Al<sub>2</sub>Te<sub>3</sub> (dialuminum tritelluride) (R-3c); HSE; computed electronic band gap 0.7 eV [experimental value: Al2Te3 (phase not stated): band gap = 2.5 eV]
Sc<sub>3</sub>BiS<sub>6</sub> (Pnma); r2SCAN+rVV10; density ρ 4.06 g/cc; atomisation energy per atom 5.10 eV/atom
LiGd2RuO6 (P21/c); r²SCAN; largest atomic magnetic moment 6.85 μB; magnetization 0.00 T; energy by which FM order is favored over the best competing order -14 meV per magnetic atom
In<sub>2</sub>TlI<sub>3</sub> (P2<sub>1</sub>/m); r2SCAN+rVV10; G 10 GPa; modulus of elasticity in tension 25 GPa
MgSi (P2<sub>1</sub>/m), scandium dissolved at low concentration; r²SCAN; Mg-site substitutional solution enthalpy of Sc -1.62 eV; Mg-site substitutional solution enthalpy of Sc at solute saturation 0.12 eV; ΔV per Sc-for-Mg substitution -2.0 Å³
CdCu<sub>2</sub>GeTe<sub>4</sub> (I-42m); r2SCAN+rVV10; elongation of the crystal's equilibrium form 1; flatness of the equilibrium crystal habit 1.14; area-weighted mean surface energy from the Wulff construction 0.51 J/m2; formation energy at a particle size of 5 nm -0.086 eV/atom; equilibrium crystal shape (ECS) sphericity Ψ 0.95; proportion of the equilibrium crystal habit covered by {001} faces 13.1 %
TcNa<sub>3</sub>N<sub>3</sub> (P2<sub>1</sub>/c), H interstitial (H<sub>i</sub>); r2SCAN, against HSE06's band edges; donor transition level below the conduction band minimum 1.04 eV; deepest defect transition level, from the nearer of the VBM and CBM 1.04 eV; acceptor level position above E<sub>v</sub> 2.00 eV
2H-copper scandium oxide (P6<sub>3</sub>/mmc); a fit to the RPA's screening (on r2SCAN's bands); screening parameter μ 1.37 Å⁻¹
CdAg<sub>2</sub>SiS<sub>4</sub> (I-42m); HSE06 with spin-orbit coupling; CBM spin splitting (HSE06) 0.000 meV; CBM k-linear spin-splitting strength (HSE06+SOC) 0.03 eV Å; Rashba character of the spin texture around the conduction band minimum in HSE06 0.00 %; HSE06 VBM valley splitting 0.000 meV; direct–fundamental bandgap difference ΔE<sub>g</sub> in HSE06 with SOC 0.15 eV
ordered CdTe<sub>0.25</sub>Se<sub>0.5</sub>S<sub>0.25</sub> (I-42m); HSE; formation energy per atom -0.7 eV/atom
Au2SnF8 (P-1); r²SCAN; bulk modulus B 24 GPa
SnHgAg<sub>2</sub>Se<sub>2</sub>S<sub>2</sub> (P1); r2SCAN+rVV10; mean atomic volume 25 A^3/atom
Mo<sub>2</sub>Ta<sub>2</sub>C<sub>3</sub> (C2/m), cadmium dissolved at low concentration; r²SCAN; Mo-site substitutional solution enthalpy of Cd 2.70 eV; Mo-site substitutional solution enthalpy of Cd at solute saturation 2.70 eV; ΔV per Cd-for-Mo substitution 4.4 Å³
Ga<sub>2</sub>LiAsSe<sub>2</sub> (001) (I-4m2); r2SCAN+rVV10; E<sub>surf</sub> 0.6 J/m2
In<sub>2</sub>MgGeN<sub>4</sub> (I-42m); optB86b-vdW; formation energy per atom -0.3 eV/atom
SnCu<sub>2</sub>Te<sub>3</sub> (Imm2); r2SCAN+rVV10; energy cost of the most favourable interchange of two atoms of different species 0.96 eV